{"formula": "amorphous oxide with a metal composition of In:Ga:Zn = 3:1:1", "case": "O atom (bonded to 4 In; 3.17 Å from the defect) at an O vacancy (charge +2; the missing O was bonded to 2 In and 1 Ga; nearest metals Ga at 2.1 Å, In at 2.2 Å, In at 2.3 Å, In at 3.1 Å and Zn at 3.4 Å)", "xc": "DFT (r2SCAN)", "remark": "such values missed their lab check; a learned potential made the glass", "NQCC C_Q for ¹⁷O [MHz]": 1.69, "quadrupolar asymmetry": 0.74}
{"formula": "amorphous oxide with a metal composition of In:Ga:Zn = 3:2:1", "case": "O atom (bonded to 3 In and 1 Zn; 3.17 Å from the defect) at interstitial H (charge +1; as a hydroxyl; nearest metals Ga at 2.4 Å, Zn at 2.4 Å, Zn at 2.6 Å, In at 2.6 Å and In at 2.7 Å)", "xc": "DFT (r2SCAN)", "remark": "such values missed their lab check; a learned potential made the glass", "NQCC C_Q for ¹⁷O [MHz]": -3.26, "quadrupolar asymmetry": 0.20}